Simulation summary

Crystal	System	Method	Remark	Result
Si→P substitution at the NiSi(010)/Si(001) junction interface	at a coverage of 1.69 × 10¹⁴ atoms cm⁻²	r²SCAN	an idealized interface; this method failed its lab check	E_rel (Si site, NiSi atomic layer 2, main interface site = 0) 0.20 eV; E_rel (Si site, NiSi interior, main interface site = 0) 0.60 eV
MoSe2 on WS2	-	r2SCAN+rVV10	-	E_bind 17.53 meV/Å²; vertical distance between the layers 3.492 Å; interface dipole barrier -0.011 eV
In0.5625Al0.4375As0.75Sb0.25/In0.375Ga0.625As0.5Sb0.5 on a (110) InAs substrate	-	HSE06 + spin-orbit coupling	-	conduction band discontinuity ΔE_c (positive if higher in In0.375Ga0.625As0.5Sb0.5) -0.203 eV; valence band discontinuity ΔE_v (positive if higher in In0.5625Al0.4375As0.75Sb0.25) -0.344 eV; theoretical band gap of In0.5625Al0.4375As0.75Sb0.25 0.801 eV; theoretical band gap of In0.375Ga0.625As0.5Sb0.5 0.254 eV
AgAlSe2(103)/CuGaTe2(103) interface	-	r2SCAN+rVV10	-	work of separation 1.34 J/m²; shortest interatomic distance across the interface 2.45 Å; interface dipole barrier 0.66 eV
cubic LaAlO3(110) (distorted by relaxation)/bcc W(110) interface	-	r2SCAN+rVV10	an idealized interface; this method failed its lab check	ion-clamped inverse interfacial capacitance C_i⁻¹ -1.2 m²/F; added EOT (electronic response only) -0.4 Å
film of crystalline Ti3AlN4 on a-ZrO2, interfacial oxygen 7 nm⁻²	-	r²SCAN	a learned potential made the glass	work function Φ of the detached electrode 6.126 eV
ScPt3(110)/V5Si3(110) interface	-	r2SCAN+rVV10	-	work of separation 4.81 J/m²; shortest interatomic distance across the interface 2.30 Å; contact potential difference (CPD) 0.63 eV
film of crystalline VN on a-HfO2, interfacial oxygen 7 nm⁻²	-	r2SCAN with HSE06 band edges	a learned potential made the glass; doubtful	hole barrier height 3.846 eV
Al(111)/ScPO4(110) interface	-	r2SCAN+rVV10	this method failed a lab check: work of separation	work of separation 0.76 J/m²
BaMoO3(111)/MgGeN2(010) interface	-	r2SCAN+rVV10	-	shortest interatomic distance across the interface 1.82 Å; potential step due to the interface dipole -0.03 eV
Ta(110)/Ru2Si(010) interface	-	r2SCAN+rVV10	-	work of separation 5.39 J/m²; shortest interatomic distance across the interface 2.48 Å; contact potential difference (CPD) 0.23 eV
substitutional P at the SiO2/Si(111) interface, Si site, graded interface model	at a coverage of 0.65 × 10¹⁴ atoms cm⁻²	r²SCAN	a nearly equal site gives another shift; includes band bending; an idealized interface; this method failed its lab check	dopant-induced potential step at the SiO2/Si interface (positive when SiO2 bands rise relative to Si) -0.49 eV
cubic GaN(110)/SrZnO2(001) heterojunction	-	r2SCAN+rVV10 with HSE06 band edges	-	valence band discontinuity ΔE_v (positive if higher in GaN) 0.74 eV; conduction band discontinuity ΔE_c (positive if higher in GaN) -0.12 eV
BaNb2O6(021)/AlInP2(100) [zincblende (110)] interface	-	r2SCAN+rVV10	-	work of separation 1.00 J/m²; shortest interatomic distance across the interface 1.82 Å; potential step due to the interface dipole -2.62 eV
Au(111)/Sb2O3(100)	-	r2SCAN+rVV10 with HSE06 band edges	-	electron barrier height 1.33 eV
Pt2Si(101)/PbTi3O7(100) interface	-	r2SCAN+rVV10	-	shortest interatomic distance across the interface 2.16 Å; potential step due to the interface dipole 1.08 eV
P6/mmm TaB2(10-11) on Fm-3m MgO(100)	-	r2SCAN+rVV10	this method failed a lab check: work of separation	work of separation 0.96 J/m²
GaAs/Al0.0625Ga0.9375As0.6875P0.3125 on a (001) GaAs substrate	-	HSE06 + spin-orbit coupling	-	conduction band discontinuity ΔE_c (positive if higher in Al0.0625Ga0.9375As0.6875P0.3125) 0.190 eV; valence band discontinuity ΔE_v (positive if higher in GaAs) 0.122 eV; theoretical band gap of GaAs 1.304 eV; theoretical band gap of Al0.0625Ga0.9375As0.6875P0.3125 1.616 eV
YSb in contact with 4H-SiC(0001)	-	r2SCAN with HSE06 band edges	this method failed its lab check	electron barrier height 1.26 eV; hole barrier height 1.88 eV
P63/mmc InGaO3(11-20) on Pbca PdSe2(001)	-	r2SCAN+rVV10	-	work of separation 0.58 J/m²; shortest interatomic distance across the interface 2.75 Å; potential step due to the interface dipole 0.45 eV
TiGe2 on AlGaSb2(110)	-	r²SCAN	-	interfacial energy 1.13 J/m²
In2Ge2O7(010)/Ca2ZnN2(001) heterojunction	-	r2SCAN+rVV10 with HSE06 band edges	-	valence band discontinuity ΔE_v (positive if higher in In2Ge2O7) -3.48 eV; conduction band discontinuity ΔE_c (positive if higher in In2Ge2O7) -1.20 eV
NiAl(110)/LaAlO3(10−14)	-	r2SCAN+rVV10 with HSE06 band edges	-	electron barrier height 1.46 eV
Fm-3m Fe3Si(111) on I4/m Ga2Te5(100)	-	r2SCAN+rVV10	-	shortest interatomic distance across the interface 2.40 Å; potential step due to the interface dipole -1.02 eV
Cu3Sn(100)/Fe2O3(01-12) interface	-	r2SCAN+rVV10	this method failed a lab check: work of separation	work of separation 1.32 J/m²
PbTiO3/AgSbO3 on a (001) AgSbO3 substrate	-	a dielectric-dependent hybrid + spin-orbit coupling	this method failed a lab check: barrier for electrons	conduction band discontinuity ΔE_c (positive if higher in AgSbO3) -1.980 eV
Rh(111) on Y2SiO5(001) (X2 oxyorthosilicate structure)	-	r2SCAN+rVV10	-	interface distance d_int 2.16 Å
Fm-3m ThN(111) on Fm-3m LaP(100)	-	r2SCAN+rVV10	-	shortest interatomic distance across the interface 2.95 Å; potential step due to the interface dipole 0.27 eV
P_Ge or P_Si at the Si0.5Ge0.5/Ge(001) heterointerface	at a coverage of 1.55 × 10¹⁴ atoms cm⁻²	HSE06	the alloy is an ordered stand-in	relative energy when substituting for Ge in the bulk-like region of Ge (main interface site = 0) 0.21 eV; E_rel (Si site, Si0.5Ge0.5 atomic layer 2, main interface site = 0) 0.07 eV; E_rel (Ge site, Si0.5Ge0.5 atomic layer 2, main interface site = 0) 0.00 eV; E_rel (Ge site, Si0.5Ge0.5 interior, main interface site = 0) -0.06 eV
YAu in contact with InAlP2(001)	-	r2SCAN with HSE06 band edges	this method failed its lab check	electron barrier height 1.14 eV; hole barrier height 1.09 eV
Fd-3m YPt2(100) on P42/mbc PdSe(001)	-	r2SCAN+rVV10 with HSE06 band edges	this method failed a lab check: a barrier's change between two metals on one substrate	electron barrier height 0.10 eV; hole barrier height 0.81 eV
WSi2(110)/Si(001) contact	-	r²SCAN	an idealized interface; this method failed its lab check	electron injection barrier at the contact 0.59 eV; barrier height for hole injection from the contact 0.19 eV